Calculations on TiFeRhAl(110) (space group F-43m) (TiFeRhAl-terminated, with TiFeRhAl beneath, from the bulk band edges) with DFT-HSE06 yield an ionisation energy of 4.62 eV.

With DFT-HSE06, we obtain for hexagonal Na3Bi(0001) (space group P63/mmc) (Na-terminated, with NaBi beneath, from the bulk band edges) an electron affinity of 2.71 eV.

With DFT-HSE06, we obtain for F_S in BaCu6Ge2S8 (space group Pbcm) (site 4d at 0.42 0.77 0.25) a transition level (+/-) above E_v of 1.12 eV and a transition level (+/-) below E_c of 0.97 eV.

With DFT-r2SCAN, we obtain for Si on Zr's site next to interstitial F in monoclinic ZrO2 (space group P21/c) (remark: the host may rearrange around Si_Zr–F_i(0); Si_Zr–F_i can rearrange into a lower defect; the host may rearrange around F_i(0); F_i can rearrange into a lower defect) an E_b (energy released on pairing) for Si_Zr⁰ + F_i⁰ -> (Si_Zr–F_i)⁰ of 0.87 eV.

With DFT-HSE06, we obtain for F_O in alpha-NdB3O6 (site 8f at 0.2 0.41 0.5) (remark: 4f levels left out) a transition level (+/-) above E_v of 5.04 eV and a transition level (+/-) below E_c of 2.35 eV.

Calculations on Sc2Pt(101) (space group Pnma) (Pt-terminated, with Sc beneath) with DFT-r2SCAN yield a half the trace of the surface stress tensor (tensile positive) of 1.0 N/m.

Calculations on phosphorus dissolved at low concentration in orthorhombic Pt3Si with DFT-r2SCAN (remark: it replaces Si) yield a solution energy at the solubility limit of 0.28 eV and a volume change ΔV of 1.9 Å³ per solute atom.

Calculations on Zn_S in 15R-ZnS (space group R3m) (site 3a at 0 0 0.32) with r2SCAN with HSE06 band edges (remark: further charges may be stable) yield an unpaired-spin count for q = +2 of 0.00, an unpaired-spin count for q = +1 of 1, an unpaired-spin count for q = 0 of 0.00, an unpaired-spin count for q = -1 of 1 and an unpaired-spin count for q = -2 of 0.00.